First-principles data

AgSn8Sb (C222) by DFT-LDA (remark: doubtful) => density of states within about 0.2 eV of the Fermi level 0.521 states/eV per atom
rhombohedral Cd2Hg5Te7 (R3m, No. 160) by PET-MAD-S 1.6 (machine-learned potential) => energy of formation -0.32 eV per atom